Q: What does PBEsol give for the (100) facet of ordered Cd0.8Zn0.2S0.2Te0.8 in Imm2 (t_film = 6.7 Å) (remark: doubtful: the cells may differ in a second way, such as a distortion that only some of them made, so their differences needn't come from the stated change)?
A: The valence band maximum below the vacuum level is 5.17 eV.

Q: What does HSE06 give for the (010) facet of AgGeSiP3 in Cm (t_film = 3.8 Å)?
A: The valence band maximum below the vacuum level is 5.71 eV.

Q: What does HSE06 give for the (10-11) surface of RaAs2O6 in P-31m (7.0 Å film)?
A: The valence band maximum below the vacuum level is 7.01 eV.

Q: What does r2SCAN+rVV10 give for the (001) facet of RbTiSe2 in C2/c (t_film = 5.5 Å)?
A: The valence band maximum below the vacuum level is 4.49 eV.